Calculated properties

With MACE-MPA-0 (machine-learned potential), we obtain for NiTiGeSi (space group #31) a V/N of 13.7 Å3/atom.
With PBE+D3(BJ), we obtain for the (001) surface plane of InCuAu (space group #63) (11.3 Å thin film) a near-Fermi-level density of states (DOS, window half-width ≈ 0.2 eV) of 0.363 states/eV per atom.
With PBE, we obtain for a thin film exposing the (001) face of SnAuCu (film thickness ca. 13 Å, Miller indices {001} referred to the underlying tetragonal lattice) a near-Fermi-level density of states (DOS, window half-width ≈ 0.2 eV) of 0.408 states/eV per atom.
Calculations on the (010) surface plane of AlMnVB2 (space group #38) (4.4 Å thin film) with SevenNet-0 (machine-learned potential) yield a surface energy γ of 2.88 J m⁻².
With PBEsol, we obtain for P_N in MoN (space group #194) (site fraction 1/16) a near-Fermi-level density of states (DOS, window half-width ≈ 0.4 eV) of 0.426 states/eV per atom.
Calculations on the (001) surface plane of naumannite (Ag2Se) (7.7 Å thin film) with PBEsol yield an electron affinity (EA) of 4.67 eV.
With PBEsol, we obtain for V_S⁰ (site 2 of 5) in a sheet of Ti3S5Se (27-atom simulation cell) (remark: doubtful) a work function of 5.42 eV.
Calculations on the (110) surface plane of cubic TiC (12.3 Å thin film) with PET-OMAD-S (machine-learned potential) yield a surface energy γ of 3.88 J m⁻². As measured, TiC (Fm-3m) has a mean surface energy of 1.19 J/m² (polycrystal).
Calculations on an ultrathin sheet of CdSiSeTe2 (space group #160) (1 monolayer) with optB88-vdW (remark: doubtful) yield a work function of 4.74 eV.
With r2SCAN, we obtain for V_Ba⁰ in Al2Ba (space group #227) (24-atom simulation cell) a near-Fermi-level density of states (DOS, window half-width ≈ 0.4 eV) of 0.501 states/eV per atom.
Calculations on MgZn3SnSiO8 (space group R3m) with HSE06 (remark: doubtful: it includes the strain energy of another functional's geometry) yield a mixing energy relative to Mg4SnSiO8 and Zn4SnSiO8 in the F-43m structure of -2.135 meV per atom.
Calculations on the (0001) surface plane of 1T-MnLi2O2 (15.7 Å thin film) with PW91 yield a magnetic moment per atom of 1.00 μB/atom.